[r²SCAN] Cl substituting for Co at the Σ5 (310)[001] symmetric tilt grain boundary in fluorite CoSi2, replacing Co at the most compressed boundary site, coverage of one solute atom per 0.89 nm² (remark: not checked against measurements): segregation energy from a substitutional site in bulk CoSi2 (negative if bound) = 1.37 eV